First-principles data

RPBE gives Hf at the Mo(110)/TiN(111) coincidence interface with N-terminated TiN (1 solute per 0.98 nm², 14:13 surface unit cell match, twist angle 0.8°, TiN strain 0.2% and -2.7%) (remark: the same calculation in r2SCAN missed its lab check; an idealized interface, with no sites tried inside the TiN; the fracture surfaces are metastable) a Rice-Wang strengthening energy per solute atom (positive = strengthening, negative = embrittling), solute remaining on the TiN surface of -2.23 eV.
GGA-PBEsol gives Cu-for-Sc substitution at the Al3Sc(111)‖3C-SiC(111) (Si-terminated) coincidence interface (1 solute per 1.16 nm², 4:13 surface unit cell match, twist angle 13.9°, SiC strain 4.1% and 4.1%) (remark: the same calculation in r2SCAN missed its lab check; an idealized interface, with no sites tried inside the SiC; the conductor would break within itself first) a Rice-Wang strengthening energy per solute atom (positive = strengthening, negative = embrittling), solute remaining on the Al3Sc surface of 0.80 eV.
RPBE gives interfacial S replacing Ni in the CSL-matched NiAl(110)/AlN(000-1) interface with N-terminated wurtzite AlN (1 solute per 0.93 nm², 8:11 surface unit cell match, twist angle 12.4°, AlN strain 3.7% and -2.7%) (remark: the same calculation in r2SCAN missed its lab check; an idealized interface, with no sites tried inside the AlN; the conductor would break within itself first) a Rice-Wang strengthening energy per solute atom (positive = strengthening, negative = embrittling), solute remaining on the NiAl surface of -0.72 eV.
RPBE gives Zn_Ni at the Σ3 (111)[1-10] STGB in CsCl-type NiAl (one segregated atom for every 0.57 nm² of boundary) (remark: not checked against measurements; the fracture surfaces are metastable) a Rice-Wang change in cleavage work per impurity atom (negative when embrittling), impurity left in place on cleavage of -0.81 eV.
GGA-PBEsol gives Ti substituting for Si at the coincidence interface of tetragonal MoSi2(110) with Si-terminated 3C-SiC(111) (one solute atom per 0.71 nm², matched at 4:9 surface cells, rotated by 0.1°, SiC strained by -2% and -2.3%) (remark: the same calculation in r2SCAN missed its lab check; an idealized interface, with no sites tried inside the SiC) a Rice-Wang strengthening energy per solute atom (positive = strengthening, negative = embrittling), solute remaining on the MoSi2 surface of 0.64 eV.
RPBE gives substitutional Mn on the Co sublattice at the Σ9 (221)[1-10] symmetric tilt boundary of CaF2-type CoSi2 (one segregated atom for every 1.27 nm² of boundary) (remark: not checked against measurements; a lower, rearranged form isn't counted; the fracture surfaces are metastable) a Rice-Wang ΔW_sep per solute, most favorable free-surface site on either side of the fracture (< 0 embrittling) of -0.50 eV.
RPBE predicts that Fe at the Mo(110)/β-Si3N4(0001) coincidence interface (1 solute per 1.05 nm², 15:2 surface unit cell match, twist angle 19.5°, Si3N4 strain 3.6% and 1.5%) (remark: the same calculation in r2SCAN missed its lab check; an idealized interface, with no sites tried inside the Si3N4; the fracture surfaces are metastable; the parted face has a broken bond, near which the guest sits; includes a transfer of charge that parted faces wouldn't have) has a Rice-Wang strengthening energy per solute atom (positive = strengthening, negative = embrittling), solute remaining on the Si3N4 surface of -0.23 eV.
r²SCAN+rVV10 predicts that interstitial N at the coincidence interface of Si-terminated CoSi2(111) with two sheets of graphene (1.10 nm² per solute atom, 3:7 coincidence of surface unit cells, 10.9° in-plane rotation, strain in graphene of 0.1% and 0.1%) (remark: the same calculation in r2SCAN missed its lab check; an idealized interface, with no sites tried inside the graphene) has a Rice-Wang strengthening energy per solute atom (positive = strengthening, negative = embrittling), solute remaining on the CoSi2 surface of -0.02 eV.
r2SCAN meta-GGA predicts that Rh-doped Σ13 (431)[-111] symmetric tilt grain boundary in bcc Mo (one segregated atom for every 1.01 nm² of boundary) (remark: only its sign was checked against measurements) has a Rice-Wang ΔW_sep per solute, most favorable free-surface site on either side of the fracture (< 0 embrittling) of -0.28 eV and a solute-induced change in work of separation, with the solute at its most stable site on either fracture surface of -0.04 J/m2.
RPBE gives NiSi2 (fluorite, C1), Σ11 (113)[1-10] symmetric tilt GB, Ru on Ni site (one segregated atom for every 0.72 nm² of boundary) (remark: not checked against measurements; the cut leaves faces that lie above the crystal's plain ones) a Rice-Wang ΔW_sep per solute, most favorable free-surface site on either side of the fracture (< 0 embrittling) of 0.81 eV.
RPBE predicts that the Si→As substitution at the coincident-site-lattice interface of C54 TiSi2(001) and 2H (wurtzite) AlN(000-1) with N termination (one solute per 0.79 nm² of interface, 4:9 surface-cell match, rotation angle 0.1°, AlN under 2.5% and 1.9% in-plane strain, a shortest, c longest) (remark: the same calculation in r2SCAN missed its lab check; an idealized interface, with no sites tried inside the AlN; the conductor would break within itself first; the fracture surfaces are metastable) has a Rice-Wang strengthening energy per solute atom (positive = strengthening, negative = embrittling), solute remaining on the TiSi2 surface of -1.09 eV.
GGA-PBEsol predicts that Mo on the Ni site at the (011) twin boundary in MnP-type NiSi (one segregated atom for every 0.66 nm² of boundary) (remark: not checked against measurements) has a Rice-Wang ΔW_sep per solute, most favorable free-surface site on either side of the fracture (< 0 embrittling) of -0.17 eV.
r2SCAN meta-GGA gives C at the coincidence interface of Cu(111) with C-terminated 3C-SiC(-1-1-1) (1 solute per 0.72 nm², 13:9 surface unit cell match, twist angle 13.9°, SiC strain -1.4% and -1.4%) (remark: this method missed its lab check; an idealized interface, with no sites tried inside the SiC) a Rice-Wang change in work of separation per solute atom, solute on the Cu fracture surface (negative if embrittling) of 0.02 eV and a change in work of separation per area for cleavage that leaves the solute on copper of 0.00 J/m2.
r2SCAN meta-GGA gives C substituting for Si at the metastable form of the coincidence interface of Si-terminated NiSi2(111) with O-terminated α-quartz SiO2(0001) (one solute atom per 0.88 nm², matched at 7:4 surface cells, rotated by 19.1°, SiO2 strained by 2.4% and 2.4%) (remark: this method missed its lab check; an idealized interface, with no sites tried inside the SiO2; the partner has distorted; the clean interface may be only metastable; a lower, rearranged form isn't counted; may depend strongly on the coverage; the conductor would break within itself first; the fracture surfaces are metastable; the bare oxygen-rich face may have a lower form) a Rice-Wang strengthening energy per solute atom (positive = strengthening, negative = embrittling), solute remaining on the NiSi2 surface of -0.49 eV and a ΔW_sep/A, solute on the NiSi2 fracture surface of -0.09 J/m2.
GGA-PBEsol gives Sb substituting for Si at the coincidence interface of Si-terminated NiSi2(111) with Ta-terminated WC-type TaN(0001) (one solute atom per 0.88 nm², matched at 7:12 surface cells, rotated by 10.9°, TaN strained by -1% and -1%) (remark: the same calculation in r2SCAN missed its lab check; an idealized interface, with no sites tried inside the TaN; the conductor would break within itself first) a Rice-Wang strengthening energy per solute atom (positive = strengthening, negative = embrittling), solute remaining on the NiSi2 surface of -1.43 eV.
GGA-PBEsol gives Mn_Al substitutional defect at the coincidence-site interface of NiAl(110) and cubic (3C) SiC(111) with Si termination (1 solute per 1.16 nm², 10:14 surface unit cell match, twist angle 10.9°, SiC strain 1.4% and -0.6%) (remark: the same calculation in r2SCAN missed its lab check; an idealized interface, with no sites tried inside the SiC; includes a transfer of charge that parted faces wouldn't have) a Rice-Wang strengthening energy per solute atom (positive = strengthening, negative = embrittling), solute remaining on the SiC surface of 1.84 eV.
RPBE predicts that C at the Ir(111)/β-Si3N4(0001) coincidence interface (1 solute per 1.60 nm², 25:3 surface unit cell match, twist angle 30°, Si3N4 strain 3.2% and 3.2%) (remark: the same calculation in r2SCAN missed its lab check; an idealized interface, with no sites tried inside the Si3N4; may include a gain of the host's own; the fracture surfaces are metastable) has a Rice-Wang change in work of separation per solute atom, solute on the Ir fracture surface (negative if embrittling) of 0.73 eV.
r2SCAN meta-GGA predicts that interfacial W at coincident Rh(111)/w-AlN(000-1) (N-terminated) (1 solute per 0.75 nm², 4:3 surface unit cell match, twist angle 30°, AlN strain -0.1% and -0.1%) (remark: this method missed its lab check; an idealized interface, with no sites tried inside the AlN) has a Rice-Wang change in work of separation per solute atom, solute on the Rh fracture surface (negative if embrittling) of -0.10 eV and a change in work of separation per area for cleavage that leaves the solute on rhodium of -0.02 J/m2.
GGA-PBEsol gives H at the Σ19 (331)[1-10] symmetric tilt grain boundary in fcc Cu (one solute atom per 1.11 nm²) (remark: only its sign in r2SCAN was checked against measurements) a Rice-Wang ΔW_sep per solute, most favorable free-surface site on either side of the fracture (< 0 embrittling) of -0.51 eV.
GGA-PBEsol predicts that Ge at the Σ9 symmetric tilt grain boundary with [1-10] tilt axis and (114) habit plane in fcc Rh (one segregated atom for every 1.23 nm² of boundary) (remark: only its sign in r2SCAN was checked against measurements; the fracture surfaces are metastable) has a Rice-Wang change in cleavage work per impurity atom (negative when embrittling), impurity left in place on cleavage of -1.10 eV.
RPBE predicts that Ru substituting for Ti at the (113) twin boundary in C54 TiSi2 (one solute atom per 0.72 nm², with a the shortest axis and c the longest) (remark: not checked against measurements; the fracture surfaces are metastable) has a Rice-Wang ΔW_sep per solute, most favorable free-surface site on either side of the fracture (< 0 embrittling) of 0.21 eV.
RPBE gives Ti at the coincidence interface of Ru(0001) with β-Si3N4(0001) (1 solute per 1.58 nm², 25:3 surface unit cell match, twist angle 30°, Si3N4 strain 2.6% and 2.6%) (remark: the same calculation in r2SCAN missed its lab check; an idealized interface, with no sites tried inside the Si3N4; the fracture surfaces are metastable; includes a transfer of charge that parted faces wouldn't have) a Rice-Wang strengthening energy per solute atom (positive = strengthening, negative = embrittling), solute remaining on the Si3N4 surface of 1.30 eV.
GGA-PBEsol predicts that B at the Σ19 (116)[1-10] symmetric tilt grain boundary in bcc W (one segregated atom for every 0.62 nm² of boundary) (remark: only its sign in r2SCAN was checked against measurements) has a Rice-Wang change in cleavage work per impurity atom (negative when embrittling), impurity left in place on cleavage of 0.29 eV.
RPBE predicts that Si substituting for Al at the coincidence θ-CuAl2–TaN interface (Al-terminated CuAl2(001), N-terminated WC-type TaN(0001)) (1 solute per 1.08 nm², 3:15 surface unit cell match, twist angle 15°, TaN strain 0.1% and -3.7%) (remark: the same calculation in r2SCAN missed its lab check; an idealized interface, with no sites tried inside the TaN; may depend strongly on the coverage; the conductor would break within itself first; the fracture surfaces are metastable) has a Rice-Wang strengthening energy per solute atom (positive = strengthening, negative = embrittling), solute remaining on the CuAl2 surface of -0.20 eV.
GGA-PBEsol predicts that interstitial O at the coincidence interface of B20 CoSi(001) with O-terminated α-quartz SiO2(0001) (1 solute per 1.54 nm², 8:7 surface unit cell match, twist angle 0°, SiO2 strain 2.9% and 1.8%) (remark: the same calculation in r2SCAN missed its lab check; an idealized interface, with no sites tried inside the SiO2; the partner has distorted; the host has moments that may be an artifact; the interface was relaxed in a higher electronic state; the conductor would break within itself first; the fracture surfaces are metastable; the bare oxygen-rich face may have a lower form) has a Rice-Wang strengthening energy per solute atom (positive = strengthening, negative = embrittling), solute remaining on the CoSi surface of -0.14 eV.
r2SCAN meta-GGA predicts that tungsten at the coherent Ir(111)//Ru(0001) interphase boundary (one solute per 0.77 nm² of interface, lattice-matched at 1:1 surface cells with a 0° twist, mismatch strain of 0.5% and 0.5% taken up by Ru) (remark: this method missed its lab check; an idealized interface, with no sites tried inside the Ru; the conductor would break within itself first) has a Rice-Wang change in work of separation per solute atom, solute on the Ir fracture surface (negative if embrittling) of -0.53 eV and a change in work of separation per area for cleavage that leaves the solute on iridium of -0.11 J/m2.
RPBE predicts that In at the Mo(110)/TaN(0001) coincidence interface with Ta-terminated WC-type TaN (1 solute per 1.05 nm², 15:14 surface unit cell match, twist angle 0.4°, TaN strain 1.4% and -0.7%) (remark: the same calculation in r2SCAN missed its lab check; an idealized interface, with no sites tried inside the TaN) has a Rice-Wang strengthening energy per solute atom (positive = strengthening, negative = embrittling), solute remaining on the TaN surface of -1.58 eV.
RPBE predicts that interstitial O at the (112)[1-10] symmetric tilt grain boundary in C11b WSi2 (one solute atom per 0.82 nm²) (remark: not checked against measurements) has a Rice-Wang change in cleavage work per impurity atom (negative when embrittling), impurity left in place on cleavage of -1.88 eV.
GGA-PBEsol predicts that silver substituting for aluminum at the (211) twin boundary in θ-CuAl2 (one segregated atom for every 0.74 nm² of boundary) (remark: not checked against measurements) has a Rice-Wang ΔW_sep per solute, most favorable free-surface site on either side of the fracture (< 0 embrittling) of -0.23 eV.
GGA-PBEsol gives Pd solute atom at the [001] symmetric tilt Σ5 (310) grain boundary in face-centred cubic Ir (one segregated atom for every 0.94 nm² of boundary) (remark: only its sign in r2SCAN was checked against measurements) a Rice-Wang ΔW_sep per solute, most favorable free-surface site on either side of the fracture (< 0 embrittling) of -0.72 eV.
RPBE gives substitutional Ni_Si at the coincidence-site interface of C54-structure TiSi2(001) with 3C-SiC(111) terminated by Si (one solute per 0.59 nm² of interface, 3:7 surface-cell match, rotation angle 10.7°, SiC under 1.6% and 1% in-plane strain, a shortest, c longest) (remark: the same calculation in r2SCAN missed its lab check; an idealized interface, with no sites tried inside the SiC; includes a transfer of charge that parted faces wouldn't have) a Rice-Wang strengthening energy per solute atom (positive = strengthening, negative = embrittling), solute remaining on the SiC surface of 1.75 eV.
r2SCAN meta-GGA predicts that interfacial Ru at coincident Mo(110)/w-AlN(000-1) (N-terminated) (1 solute per 0.84 nm², 6:5 surface unit cell match, twist angle 19.5°, AlN strain 1.4% and -0.6%) (remark: this method missed its lab check; an idealized interface, with no sites tried inside the AlN; includes a transfer of charge that parted faces wouldn't have) has a Rice-Wang strengthening energy per solute atom (positive = strengthening, negative = embrittling), solute remaining on the AlN surface of 0.45 eV and a ΔW_sep/A, solute on the AlN fracture surface of 0.09 J/m2.